First-principles data

Formula, Space group, System, Theory, Remark, "Relaxation energy (charge +1, from the geometry of charge 0) [eV]", "Huang Rhys factor (charge +1, from the geometry of charge 0)", "Effective phonon energy (charge +1, along the +1/0 configuration coordinate) [meV]", "Relaxation energy (charge 0, from the geometry of charge +1) [eV]", "Huang Rhys factor (charge 0, from the geometry of charge +1)", "Effective phonon energy (charge 0, along the +1/0 configuration coordinate) [meV]"
diamond cubic Si, Fd-3m, "Zn on Si's site next to interstitial Co, net spin 0 μB at charge +1 and 1 μB at charge 0", HISS, may be a broken-symmetry spin state; the spin is unsure; such values missed their lab check, 0.14, 6.6, 21, 0.16, 6.8, 23